Computed values

| Crystal | Functional | Formation energy [eV/atom] | experiment |
|---|---|---|---|
| α-tin(II) sulfide | DFT-r2SCAN | -0.48 | formation enthalpy = -25 kcal/mol (298 K) |